DFT results

compound & system & functional & remark & result \\
\hline
amorphous HfO2 with 6.7 OH per nm² & reaction O-H* + HfCl4 → O-HfCl3* + HCl at a full inhibitor layer of butyltrihydroxysilane (bound by Si(nBu)(OH)3 + OH* → SiC4H11O3* + H2O; 4.2 per nm²), 1.19 nm² cell, gas at 10 Pa & transition-state theory on ωB97M-V//r2SCAN+rVV10 & not checked against measurements; an unconfirmed saddle; one patch of a glass that a learned potential made; other bonds change too; the reference layer relaxed to a lower form; with estimated vibrations & log10 of the net rate per site in s⁻¹, ignoring competing reactions (150 °C) -3.6; log10 of the net rate per site in s⁻¹, ignoring competing reactions (250 °C) -3.1; log10 of the net rate per site in s⁻¹, ignoring competing reactions (350 °C) -2.8 \\
amorphous Al2O3 slab terminated by 7.2 F per nm² & reaction [C6H6N]H* + Ru(EtCp)2 → [C6H6N]Ru(EtCp)* + EtCpH (Ru(EtCp)2 = bis(ethylcyclopentadienyl)ruthenium) at a full inhibitor layer of aniline (bound by aniline → aniline*; 0.9 per nm²), 1.11 nm² supercell & HSE06-D3(BJ)//r2SCAN+rVV10 & not checked against measurements; one patch of a glass that a learned potential made; the slab has a lower form & reaction energy (from the separated reactants to the adsorbed products) 0.76 eV \\
a-SiO2 (4.1 OH/nm²) & reaction O-[C3H9Si]* + Cu(hfac)2 → O-Cu(hfac)* + [C3H9Si]hfac (Cu(hfac)2 = bis(hexafluoroacetylacetonato)copper) at a full inhibitor layer of (dimethylamino)trimethylsilane (bound by SiMe3(NMe2) + H* → SiC3H9* + C2H7N; 2.8 per nm²), 1.45 nm² supercell & HSE06-D3(BJ)//r2SCAN+rVV10 & not checked against measurements; one patch of a glass that a learned potential made; the slab has a lower form & transition-state energy (relative to the separated reactants) 2.10 eV; reaction energy (from the separated reactants to the adsorbed products) 1.14 eV; reaction energy (from the separated reactants to the separated products) 0.94 eV \\
bare Cu(111) slab & reaction HfCp(NMe2)3 → Hf(C5H5)(NMe2)2* + NMe2* (HfCp(NMe2)3 = (cyclopentadienyl)tris(dimethylamido)hafnium) at a full inhibitor layer of thiophene (bound by thiophene → C4H3S* + ½ H2; 4.7 per nm²), less one molecule per cell,, 1.48 nm² supercell, gas pressure 10 Pa & transition-state theory on rev-vdW-DF2//r2SCAN+rVV10 & not checked against measurements; a surface atom is drawn up, over an unknown barrier; an unconfirmed saddle; the inhibitors move aside, over an unknown barrier; the product can fall back, so it assumes a further step that takes 1 s; with estimated vibrations & log10 of the net rate per site in s⁻¹, ignoring competing reactions (150 °C) -31.8; log10 of the net rate per site in s⁻¹, ignoring competing reactions (250 °C) -29.0; log10 of the net rate per site in s⁻¹, ignoring competing reactions (350 °C) -27.1 \\
NH2/OH/NH-terminated amorphous Si2N2O (1.7, 3.4 and 3.4 groups/nm², respectively) & reaction O-[C3H9Si]* + Hf(NMe2)4 → O-Hf(NMe2)3* + [C3H9Si]NMe2 (Hf(NMe2)4 = tetrakis(dimethylamido)hafnium) at a full inhibitor layer of (dimethylamino)trimethylsilane (bound by SiMe3(NMe2) + H* → SiC3H9* + C2H7N; 2.5 per nm²), 1.18 nm² supercell, gas pressure 10 Pa & transition-state theory on ωB97M-V//r2SCAN+rVV10 & not checked against measurements; an unconfirmed saddle; its edge-sharing tetrahedra may be unusually reactive; one patch of a glass that a learned potential made; the slab has a lower form; with estimated vibrations & log10 of the rate constant of the reaction from the adsorbed state in s⁻¹ (250 °C) -19.6 \\
bare W(110) slab & reaction Al(iBu)3 → Al(iBu)2* + iBu* (Al(iBu)3 = triisobutylaluminium) at a full inhibitor layer of aniline (bound by aniline → C6H6N* + ½ H2; 2.7 per nm²), less one molecule per cell,, 1.48 nm² supercell & optB88-vdW//r2SCAN+rVV10 & not checked against measurements & reaction energy (from the separated reactants to the adsorbed products) -1.61 eV \\
TiN(111), with a full layer of O in the places of the next N, and H on one O in three, carrying the product of O-H* + Ru(dmbd)(CO)3 → O-Ru(CO)3(dmbd·H)* & reaction Ru(CO)3(dmbd·H)* + H2 → Ru(CO)2(dmbd·H)(H2)* + CO, 0.93 nm² supercell, gas pressure 10 Pa & transition-state theory on r2SCAN+rVV10 & not checked against measurements; includes a rearrangement of the surface & Arrhenius activation energy of the reaction from the adsorbed state (250 °C) 0.73 eV; log10 of the prefactor of the reaction from the adsorbed state in s⁻¹ (250 °C) 13.9; log10 of the rate constant of the reaction from the adsorbed state in s⁻¹ (250 °C) 6.9 \\
bare Mo(110) slab & reaction CoCp(CO)2 → Co(C5H5)(CO)* + CO* (CoCp(CO)2 = dicarbonyl(cyclopentadienyl)cobalt), 1.12 nm² supercell & rev-vdW-DF2//r2SCAN+rVV10 & r2SCAN+rVV10 missed its lab check on barriers & transition-state energy (relative to the separated reactants) -3.87 eV \\